Simulation summary

[PBEsol on HSE06 geometries] aluminum nitride (AlN), Cd dopant on an Al site, charge +1, spin 1, about C1 symmetry, nucleus: Al with 4 N at 1.87 to 1.89 Å, 1.89 Å from the atom with the most spin, the higher in isotropic coupling's size of 2 such (remark: the isotropic part lacks core polarization): ²⁷Al isotropic hyperfine coupling constant = -9.69 MHz, ²⁷Al anisotropic hyperfine constant b (A∥ = a + 2b) = 0.54 MHz
[hybrid DFT (HSE06)] corundum (aluminum oxide), Mo dopant on an Al site, charge -1, spin 1, about C3 symmetry, nucleus: Al with 6 O at 1.80 to 2.00 Å, 3.29 Å from the atom with the most spin, mean of 3 alike (remark: the isotropic part lacks core polarization): ²⁷Al isotropic hyperfine coupling constant = 6.55 MHz, ²⁷Al anisotropic hyperfine constant b (A∥ = a + 2b) = 0.62 MHz
[DD-PBE0 on HSE06 geometries] magnesia (MgO), Al dopant on a Mg site paired with a Ti dopant on a Mg site, charge 0, spin 3/2, about C2v symmetry, nucleus: Al with 6 O at 1.91 to 1.99 Å, part of the defect, 3.0 Å from the atom with the most spin (remark: the isotropic part lacks core polarization): ²⁷Al isotropic hyperfine coupling constant = 16.1 MHz, ²⁷Al anisotropic hyperfine constant b (A∥ = a + 2b) = 0.58 MHz
[r²SCAN on HSE06 geometries] ordered Hf0.5Zr0.5O2 (Pc), Al dopant on a Hf site paired with a Sc dopant on a Hf site, polar orthorhombic phase, Hf and Zr in alternate (001) planes, charge -1, spin 1/2, about C1 symmetry, nucleus: Al with 6 O at 1.91 to 2.01 Å, part of the defect, 1.91 Å from the atom with the most spin (remark: this charge is never the stable one; the isotropic part lacks core polarization): ²⁷Al isotropic hyperfine coupling constant = -27.9 MHz, ²⁷Al anisotropic hyperfine constant b (A∥ = a + 2b) = 0.89 MHz
[hybrid DFT (HSE06)] hexagonal lanthana, Al dopant on a La site paired with a Sr dopant on a La site, charge 0, spin 1/2, about C1 symmetry, nucleus: Al with 4 O at 1.79 to 1.81 Å, part of the defect, 3.36 Å from the atom with the most spin (remark: a lower, rearranged state exists; the isotropic part lacks core polarization): ²⁷Al isotropic hyperfine coupling constant = -4.37 MHz, ²⁷Al anisotropic hyperfine constant b (A∥ = a + 2b) = 0.50 MHz